DFT results

AlSn₃ (P6̄m2) by DFT (PBE) -> theoretical density 6.259 g/cc, nearest-neighbor distance averaged over all atoms 3.196 Å, lattice parameter a 3.253 Å, c 11.09 Å, ⟨dNN⟩ (Sn site, 12-fold coordination) 3.331 Å
Au₃In₃N₂Sb₂ (P4mm) by DFT (PBEsol) -> theoretical density 9.958 g/cc, nearest-neighbor distance averaged over all atoms 2.381 Å, lattice parameter a 4.303 Å, c 10.87 Å, average distance from the Sb site to the atoms in its nearest-neighbour shell 3.367 Å